DFT results

We ran SCAN+rVV10 on a neutral Hf vacancy (site 1 of 3) in Hf3VC2As2 (space group P3m1) (32-atom cell) and found that its electronic density of states near the Fermi level (within about 0.4 eV) is 0.460 states/eV per atom.
When Mn2Ag2AlS6 (space group C2/m) is calculated with LDA, the electronic density of states near the Fermi level (within about 0.4 eV) is 0.415 states/eV per atom, the electron spin polarization in an energy window around EF is -69.59 % and the largest atomic spin magnetic moment is 2.686 Bohr magnetons.
When V_Nb× (site 7 of 7) in orthorhombic Nb13 Rh3 (space group Amm2) (calculated in a cell of 32 atoms) is calculated with SOGGA, the electronic density of states near the Fermi level (within about 0.4 eV) is 0.917 states/eV per atom.
We ran AM05 on V3Mo5N8 (space group P-3m1) and found that its electronic density of states near the Fermi level (within about 0.4 eV) is 0.485 states/eV per atom.
When a neutral V-on-Ti antisite (12-fold site) in TiVCSi (space group Pmm2) (32-atom cell) is calculated with v2-sregTM, the electronic density of states near the Fermi level (within about 0.4 eV) is 0.631 states/eV per atom.
We ran r2SCAN on V_Sc× in rhombohedral Hf1 N2 Sc2 (space group R-3m) (calculated in a cell of 35 atoms) and found that its electronic density of states near the Fermi level (within about 0.4 eV) is 0.495 states/eV per atom.
When tetragonal Ga1 Ir1 O4 (space group I41md) is calculated with PBEsol, the electronic density of states near the Fermi level (within about 0.4 eV) is 0.385 states/eV per atom, the shear modulus (VRH average) is 99.21 GPa, the Young's modulus (Voigt–Reuss–Hill average) is 261.6 GPa, the elastic stiffness constant C11 is 454.0 GPa, the elastic stiffness constant C12 is 65.44 GPa and the elastic stiffness constant C13 is 170.9 GPa.
We ran r2SCAN+SOC on a neutral Si vacancy (next to 4 Si, 2 Ta, 1 Ti and 1 V) in TiTa2VSi8 (space group C2) (36-atom cell) and found that its electronic density of states near the Fermi level (within about 0.4 eV) is 0.402 states/eV per atom.
When rhombohedral Mo1 Ta3 W4 (space group R3) is calculated with r2SCAN, the electronic density of states near the Fermi level (within about 0.4 eV) is 0.714 states/eV per atom.
When a neutral Ca-on-Zn antisite in Ca2Pt4ZnSi3 (space group P-4m2) (40-atom cell) is calculated with HSE03, the electronic density of states near the Fermi level (within about 0.4 eV) is 0.435 states/eV per atom.
We ran HSE06 on V_Ga× (site 2 of 3) in orthorhombic Ga3 Ge1 Sr4 (space group Pmm2) (calculated in a cell of 32 atoms) and found that its electronic density of states near the Fermi level (within about 0.4 eV) is 0.538 states/eV per atom.
When hexagonal Au2 Nb1 (space group P6/mmm) is calculated with r2SCAN, the electronic density of states near the Fermi level (within about 0.4 eV) is 0.334 states/eV per atom.